First-principles data

crystal & symmetry & case & method & remark & result \\
\hline
Cu2CoSiO5 & C2/m & Cr on the Co site (Cr_Co), on 1 of 4 sublattice sites & DFT (r2SCAN) & - & lattice constant a 9.409 angstrom; cell parameter along the b axis 6.221 angstrom; lattice parameter c 7.982 angstrom; average distance from the impurity site to the 6 nearest atoms 2.018 angstrom; change in average atomic volume 0.693 % \\
Y2Rh5P2 & P4/mmm & - & DFT (r2SCAN) & - & lattice constant a 4.076 angstrom; lattice parameter c 8.683 angstrom \\
PdCd & - & film with its surfaces parallel to the (110) planes, thickness: approx. 11 Å & DFT (PBEsol) & - & lattice constant a 3.673 angstrom; cell parameter along the b axis 4.246 angstrom; avg. NN distance rNN 2.771 angstrom; thickness d from the bottommost to the topmost atom 8.738 angstrom \\
Mo2Ga2C & P63/mmc & Re on the Mo site (Re_Mo), on 1 of 16 sublattice sites & DFT (r2SCAN) & - & lattice constant a 3.040 angstrom; lattice parameter c 17.97 angstrom; average distance from the impurity site to the 3 nearest atoms 2.102 angstrom; change in average atomic volume -0.263 % \\
ZrTa5Al2C4 & P-3m1 & W on the Ta site (W_Ta) (site 3 of 3), on 1 of 20 sublattice sites & DFT (r2SCAN) & - & lattice constant a 3.120 angstrom; lattice parameter c 19.23 angstrom; average distance from the impurity site to the 6 nearest atoms 2.204 angstrom; change in average atomic volume -0.284 % \\
Rb2Ag2GeS4 & C2/c & Se on the S site (Se_S) (site 2 of 2), on 1 of 16 sublattice sites & hybrid DFT (HSE06) & - & lattice constant a 7.715 angstrom; cell parameter along the b axis 22.62 angstrom; lattice parameter c 6.408 angstrom; average distance from the impurity site to the 2 nearest atoms 2.495 angstrom; change in average atomic volume 0.850 % \\
TiMo7 & P4/mmm & Nb on the Mo site (Nb_Mo) (site 2 of 4), on 1 of 28 sublattice sites & DFT (r2SCAN) & - & lattice constant a 4.458 angstrom; lattice parameter c 6.310 angstrom; average distance from the impurity site to the 8 nearest atoms 2.760 angstrom; change in average atomic volume 0.539 % \\
In8As7Sb & I-42m & - & DFT (r2SCAN) & - & lattice constant a 6.173 angstrom; lattice parameter c 24.59 angstrom \\
Ca3Cu2 & P4/mbm & Y substituting for Ca (6-fold site), 1 in 18 & DFT (r2SCAN) & - & lattice constant a 7.760 angstrom; lattice parameter c 4.314 angstrom; average distance from the impurity site to the 6 nearest atoms 3.034 angstrom; change in average atomic volume -0.704 % \\
Ba3SnN & Pm-3m & Ga substituting for Sn, 1 in 8 & DFT (r2SCAN) & - & lattice constant a 5.534 angstrom; average distance from the impurity site to the 12 nearest atoms 3.975 angstrom; change in average atomic volume 0.030 % \\
Hf6NiPd5Ga6 & P3 & far pair & DFT (r2SCAN) & - & lattice constant a 7.097 angstrom; lattice parameter c 13.81 angstrom; d_min(Ni–Ni) 4.321 angstrom \\
Pt6PdNi & P4/mmm & - & DFT (r2SCAN) & - & lattice constant a 3.899 angstrom; lattice parameter c 7.762 angstrom \\
AgZn2Ga & R3m & In substituting for Zn (site 1 of 2), 5.56% In & DFT (r2SCAN) & - & lattice constant a 2.938 angstrom; lattice parameter c 25.83 angstrom; average distance from the impurity site to the 12 nearest atoms 2.924 angstrom; change in average atomic volume 1.677 % \\
Ba4PdP2 & I-42d & Co on the Pd site (Co_Pd), on 1 of 4 sublattice sites & DFT (r2SCAN) & - & lattice constant a 9.779 angstrom; lattice parameter c 9.881 angstrom; average distance from the impurity site to the 8 nearest atoms 3.521 angstrom; change in average atomic volume 0.478 % \\
rock-salt PbSe & Fm-3m & Rh substituting for Pb, 1 in 16 & DFT (r2SCAN) & - & lattice constant a 6.131 angstrom; average distance from the impurity site to the 6 nearest atoms 2.705 angstrom; change in average atomic volume -2.333 % \\
TiMo2Al8 & Cm & Fe on the Mo site (Fe_Mo) (next to 12 Al), on 1 of 10 sublattice sites & DFT (r2SCAN) & - & lattice constant a 9.208 angstrom; cell parameter along the b axis 3.714 angstrom; lattice parameter c 9.940 angstrom; average distance from the impurity site to the 12 nearest atoms 2.760 angstrom; change in average atomic volume -0.286 % \\
Fe2PtPdSi2 & P4mm & Cr on the Fe site (Cr_Fe), on 1 of 8 sublattice sites & DFT (r2SCAN) & - & lattice constant a 3.563 angstrom; lattice parameter c 6.250 angstrom; average distance from the impurity site to the 8 nearest atoms 2.510 angstrom; change in average atomic volume 1.421 % \\
La4B2N5 & C2/m & - & DFT (PBEsol) & - & lattice constant a 12.53 angstrom; cell parameter along the b axis 3.640 angstrom; lattice parameter c 9.090 angstrom \\
L12 VPd3 & - & Bi on the vanadium site (Bi_V), on 1 of 8 sublattice sites & DFT (PBEsol) & not the ground state & lattice constant a 3.867 angstrom; average distance from the impurity site to the 12 nearest atoms 2.829 angstrom; change in average atomic volume 2.360 % \\
Y2Rh3PdIn2 & P3m1 & - & DFT (r2SCAN) & - & lattice constant a 4.513 angstrom; lattice parameter c 8.860 angstrom \\
ScZr2Rh4Zn & R-3m & Au on the Zn site (Au_Zn), on 1 of 4 sublattice sites & DFT (r2SCAN) & - & lattice constant a 4.520 angstrom; lattice parameter c 22.18 angstrom; average distance from the impurity site to the 14 nearest atoms 2.965 angstrom; change in average atomic volume 0.476 % \\
ScRh2CoC & P4/mmm & Cu on the Rh site (Cu_Rh), on 1 of 12 sublattice sites & DFT (r2SCAN) & - & lattice constant a 4.091 angstrom; lattice parameter c 3.749 angstrom; average distance from the impurity site to the 2 nearest atoms 1.975 angstrom; change in average atomic volume -0.287 % \\
TiTaWRu & P4mm & Mn on the Ti site (Mn_Ti), on 1 of 8 sublattice sites & DFT (r2SCAN) & - & lattice constant a 3.145 angstrom; lattice parameter c 6.333 angstrom; average distance from the impurity site to the 8 nearest atoms 2.711 angstrom; change in average atomic volume -0.450 % \\
GeSi2 & Fmmm & - & DFT (PBEsol) & - & lattice constant a 3.890 angstrom; cell parameter along the b axis 9.456 angstrom; lattice parameter c 28.77 angstrom \\